{"formula": "Ga3AlPAs3", "sg": "Cm", "xc": "GGA-PBE", "formation energy per atom [eV atom⁻¹]": -0.40}